When ordered Hf₀.₅Zr₀.₅S₂ (P1̄) is calculated with rev-vdW-DF2 (remark: doubtful: it relaxed to a cell whose proportions differ from the given one's by over 8%), the energy relative to the C2/m ordering with 33% unlike pairs is 0.233 meV/atom.